Calculated properties

When CeCr2Al20 in #227 is calculated with r²SCAN, the Ce root mean square displacement (1D RMSD) at 0 K is 0.033 angstrom, the Cr root mean square displacement (1D RMSD) at 0 K is 0.040 angstrom and the Al root mean square displacement (1D RMSD) at 0 K is 0.055 angstrom.
We ran r²SCAN on Sr2Al2GeO7 in #4 and found that its Sr root mean square displacement (1D RMSD) at 0 K is 0.041 angstrom, its Al root mean square displacement (1D RMSD) at 0 K is 0.044 angstrom, its Ge root mean square displacement (1D RMSD) at 0 K is 0.036 angstrom and its O root mean square displacement (1D RMSD) at 0 K is 0.058 angstrom.
We ran r2SCAN+rVV10 on ZnBeTe2 in #115 and found that its Zn root mean square displacement (1D RMSD) at 0 K is 0.047 angstrom, its Be root mean square displacement (1D RMSD) at 0 K is 0.072 angstrom and its Te root mean square displacement (1D RMSD) at 0 K is 0.038 angstrom.
When AlCr3VS8 in #160 is calculated with r²SCAN, the Al root mean square displacement (1D RMSD) at 0 K is 0.049 angstrom, the Cr root mean square displacement (1D RMSD) at 0 K is 0.042 angstrom, the V root mean square displacement (1D RMSD) at 0 K is 0.045 angstrom and the S root mean square displacement (1D RMSD) at 0 K is 0.048 angstrom.
When Gd7CoI12 in #1 is calculated with r2SCAN+rVV10, the Gd root mean square displacement (1D RMSD) at 0 K is 0.038 angstrom, the Co root mean square displacement (1D RMSD) at 0 K is 0.041 angstrom and the I root mean square displacement (1D RMSD) at 0 K is 0.046 angstrom.
When Ca2(AsO4)Cl in Pbcm is calculated with r²SCAN, the Ca root mean square displacement (1D RMSD) at 0 K is 0.050 angstrom, the As root mean square displacement (1D RMSD) at 0 K is 0.035 angstrom, the O root mean square displacement (1D RMSD) at 0 K is 0.060 angstrom and the Cl root mean square displacement (1D RMSD) at 0 K is 0.061 angstrom.
When L21 Pd2HfAl is calculated with r²SCAN, the Pd root mean square displacement (1D RMSD) at 0 K is 0.047 angstrom, the Hf root mean square displacement (1D RMSD) at 0 K is 0.034 angstrom and the Al root mean square displacement (1D RMSD) at 0 K is 0.054 angstrom.
We ran r2SCAN+U on Na2Li3FeO4 in #58 and found that its Na root mean square displacement (1D RMSD) at 0 K is 0.068 angstrom, its Li root mean square displacement (1D RMSD) at 0 K is 0.079 angstrom, its Fe root mean square displacement (1D RMSD) at 0 K is 0.040 angstrom and its O root mean square displacement (1D RMSD) at 0 K is 0.060 angstrom.
We ran r²SCAN on BaPd in #63 and found that its Ba root mean square displacement (1D RMSD) at 0 K is 0.044 angstrom and its Pd root mean square displacement (1D RMSD) at 0 K is 0.050 angstrom.
When GdZnSn2 in #129 is calculated with r²SCAN, the Gd root mean square displacement (1D RMSD) at 0 K is 0.035 angstrom, the Zn root mean square displacement (1D RMSD) at 0 K is 0.055 angstrom and the Sn root mean square displacement (1D RMSD) at 0 K is 0.044 angstrom.
When zinc telluride in #181 is calculated with r2SCAN+rVV10, the Zn root mean square displacement (1D RMSD) at 0 K is 0.052 angstrom and the Te root mean square displacement (1D RMSD) at 0 K is 0.039 angstrom.
We ran r2SCAN+U on Ni2Mo3O8 in #186 and found that its Ni root mean square displacement (1D RMSD) at 0 K is 0.040 angstrom, its Mo root mean square displacement (1D RMSD) at 0 K is 0.030 angstrom and its O root mean square displacement (1D RMSD) at 0 K is 0.051 angstrom.
When indium bismuthide in #129 is calculated with r2SCAN+rVV10, the In root mean square displacement (1D RMSD) at 0 K is 0.047 angstrom and the Bi root mean square displacement (1D RMSD) at 0 K is 0.041 angstrom.
We ran r²SCAN on BaAuF6 in #2 and found that its Ba root mean square displacement (1D RMSD) at 0 K is 0.040 angstrom, its Au root mean square displacement (1D RMSD) at 0 K is 0.032 angstrom and its F root mean square displacement (1D RMSD) at 0 K is 0.067 angstrom.
We ran r2SCAN+U on beta-lithium vanadyl phosphate and found that its Li root mean square displacement (1D RMSD) at 0 K is 0.092 angstrom, its V root mean square displacement (1D RMSD) at 0 K is 0.037 angstrom, its P root mean square displacement (1D RMSD) at 0 K is 0.038 angstrom and its O root mean square displacement (1D RMSD) at 0 K is 0.057 angstrom.
We ran r²SCAN on M'-gadolinium tantalate and found that its Gd root mean square displacement (1D RMSD) at 0 K is 0.030 angstrom, its Ta root mean square displacement (1D RMSD) at 0 K is 0.027 angstrom and its O root mean square displacement (1D RMSD) at 0 K is 0.054 angstrom.
When CuMgRhF6 in #102 is calculated with r²SCAN, the Cu root mean square displacement (1D RMSD) at 0 K is 0.048 angstrom, the Mg root mean square displacement (1D RMSD) at 0 K is 0.052 angstrom, the Rh root mean square displacement (1D RMSD) at 0 K is 0.034 angstrom and the F root mean square displacement (1D RMSD) at 0 K is 0.064 angstrom.
We ran r²SCAN on YGeF7 in P21 and found that its Y root mean square displacement (1D RMSD) at 0 K is 0.035 angstrom, its Ge root mean square displacement (1D RMSD) at 0 K is 0.034 angstrom and its F root mean square displacement (1D RMSD) at 0 K is 0.064 angstrom.
We ran r2SCAN+rVV10 on ordered Mg0.5Cd0.5Se in #115 and found that its Mg root mean square displacement (1D RMSD) at 0 K is 0.061 angstrom, its Cd root mean square displacement (1D RMSD) at 0 K is 0.047 angstrom and its Se root mean square displacement (1D RMSD) at 0 K is 0.046 angstrom.
When YAu2(SO4)4 in #12 is calculated with r²SCAN, the Y root mean square displacement (1D RMSD) at 0 K is 0.039 angstrom, the Au root mean square displacement (1D RMSD) at 0 K is 0.033 angstrom, the S root mean square displacement (1D RMSD) at 0 K is 0.043 angstrom and the O root mean square displacement (1D RMSD) at 0 K is 0.062 angstrom.
We ran r²SCAN on potassium hexafluoropalladate(IV) in #164 and found that its K root mean square displacement (1D RMSD) at 0 K is 0.063 angstrom, its Pd root mean square displacement (1D RMSD) at 0 K is 0.038 angstrom and its F root mean square displacement (1D RMSD) at 0 K is 0.069 angstrom.
We ran r²SCAN on ordered GaSb0.125As0.875 in #216 and found that its Ga root mean square displacement (1D RMSD) at 0 K is 0.043 angstrom, its Sb root mean square displacement (1D RMSD) at 0 K is 0.037 angstrom and its As root mean square displacement (1D RMSD) at 0 K is 0.040 angstrom.
When CuMn2InSe4 in #121 is calculated with r2SCAN+rVV10, the Cu root mean square displacement (1D RMSD) at 0 K is 0.056 angstrom, the Mn root mean square displacement (1D RMSD) at 0 K is 0.052 angstrom, the In root mean square displacement (1D RMSD) at 0 K is 0.043 angstrom and the Se root mean square displacement (1D RMSD) at 0 K is 0.045 angstrom.
When γ-Si3N4 in Fd-3m is calculated with r²SCAN, the Si root mean square displacement (1D RMSD) at 0 K is 0.037 angstrom and the N root mean square displacement (1D RMSD) at 0 K is 0.044 angstrom.
We ran r2SCAN+rVV10 on defect chalcopyrite CdAl2Se4 in I-4 and found that its Cd root mean square displacement (1D RMSD) at 0 K is 0.045 angstrom, its Al root mean square displacement (1D RMSD) at 0 K is 0.053 angstrom and its Se root mean square displacement (1D RMSD) at 0 K is 0.044 angstrom.
When Lu5Y3O12 in #24 is calculated with r²SCAN, the Lu root mean square displacement (1D RMSD) at 0 K is 0.028 angstrom, the Y root mean square displacement (1D RMSD) at 0 K is 0.034 angstrom and the O root mean square displacement (1D RMSD) at 0 K is 0.053 angstrom.
When Co2CrGa in Fm-3m is calculated with r²SCAN, the Co root mean square displacement (1D RMSD) at 0 K is 0.039 angstrom, the Cr root mean square displacement (1D RMSD) at 0 K is 0.039 angstrom and the Ga root mean square displacement (1D RMSD) at 0 K is 0.038 angstrom.
When Sn4P3 in R-3m is calculated with r²SCAN, the Sn root mean square displacement (1D RMSD) at 0 K is 0.041 angstrom and the P root mean square displacement (1D RMSD) at 0 K is 0.053 angstrom.
We ran r²SCAN on ZnV2Te2O10 in #2 and found that its Zn root mean square displacement (1D RMSD) at 0 K is 0.045 angstrom, its V root mean square displacement (1D RMSD) at 0 K is 0.039 angstrom, its Te root mean square displacement (1D RMSD) at 0 K is 0.033 angstrom and its O root mean square displacement (1D RMSD) at 0 K is 0.058 angstrom.
We ran r²SCAN on Li2PdF6 in #136 and found that its Li root mean square displacement (1D RMSD) at 0 K is 0.089 angstrom, its Pd root mean square displacement (1D RMSD) at 0 K is 0.034 angstrom and its F root mean square displacement (1D RMSD) at 0 K is 0.063 angstrom.
When Ag2InGaTe4 in #121 is calculated with r2SCAN+rVV10, the Ag root mean square displacement (1D RMSD) at 0 K is 0.054 angstrom, the In root mean square displacement (1D RMSD) at 0 K is 0.044 angstrom, the Ga root mean square displacement (1D RMSD) at 0 K is 0.047 angstrom and the Te root mean square displacement (1D RMSD) at 0 K is 0.043 angstrom.
When BaSrMgAs2 in Cmc21 is calculated with r2SCAN+rVV10, the Ba root mean square displacement (1D RMSD) at 0 K is 0.040 angstrom, the Sr root mean square displacement (1D RMSD) at 0 K is 0.046 angstrom, the Mg root mean square displacement (1D RMSD) at 0 K is 0.060 angstrom and the As root mean square displacement (1D RMSD) at 0 K is 0.044 angstrom.